Computed values

N2SSe2Y4 (C2/m, #12) by DFT (r2SCAN) → specific heat at constant volume at 298 K 0.343 J/g·K
isokite (CaFMgO4P) by DFT (r2SCAN) → specific heat at constant volume at 298 K 0.773 J/g·K
Ca2NAt (R-3m) by DFT (r2SCAN) → specific heat at constant volume at 298 K 0.301 J/g·K
Mo4Na4O16U (I41/a, #88) by r2SCAN+U → specific heat at constant volume at 298 K 0.494 J/g·K
CePdBi (F-43m) by r2SCAN+rVV10 → specific heat at constant volume at 298 K 0.161 J/g·K
AgAsGa2Se2 (I-4m2, #119) by r2SCAN+rVV10 → specific heat at constant volume at 298 K 0.295 J/g·K
PtGeSeS2 (C2/m) by r2SCAN+rVV10 → specific heat at constant volume at 298 K 0.273 J/g·K
LaNb(PO4)2(SO4) (Cc) by DFT (r2SCAN) → specific heat at constant volume at 298 K 0.536 J/g·K